{"formula": "Ge7Si8SeS32", "sg": "P2", "xc": "r²SCANh", "net magnetization [μ_B/atom]": 0.00}
{"formula": "Sn2TeSe", "sg": "Pmc21, no. 26", "xc": "optB88-vdW", "net magnetization [μ_B/atom]": 0.00}
{"formula": "SrSi4O9", "sg": "Ama2, no. 40", "xc": "DFT-r2SCAN", "net magnetization [μ_B/atom]": 0.00}
{"formula": "LiAlC", "sg": "R-3m", "xc": "r²SCAN+rVV10", "net magnetization [μ_B/atom]": 0.00}
{"formula": "CaCoGe3", "sg": "Pm-3n, no. 223", "xc": "DFT-r2SCAN", "net magnetization [μ_B/atom]": 0.00}
{"formula": "CoPdPt2", "sg": "R3m", "xc": "DFT-r2SCAN", "net magnetization [μ_B/atom]": 0.75}
{"formula": "CaY6TcSi8O28", "sg": "P1, no. 1", "xc": "DFT-r2SCAN", "remark": "the magnetic order is undecided", "net magnetization [μ_B/atom]": 0.07}
{"formula": "KIrS2", "sg": "P-3m1", "xc": "DFT-r2SCAN", "net magnetization [μ_B/atom]": 0.00}